DFT results

Task: estimate the HSE06 on r2SCAN geometries result for an In atom (bonded to 5 O; 2.75 Å from the defect) at an O vacancy holding two H (charge 0; as two H on metals; the missing O was bonded to 2 In and 2 Zn; nearest metals In at 1.9 Å, In at 2.2 Å, Zn at 2.3 Å, Zn at 2.3 Å and Ga at 3.4 Å) in low-density amorphous InGaZnO<sub>4</sub> (5.24 g/cm³) (remark: such values missed their lab check, which had only other elements; a learned potential made the glass).
Answer: ¹¹⁵In nuclear quadrupole coupling constant (C_Q) 273 MHz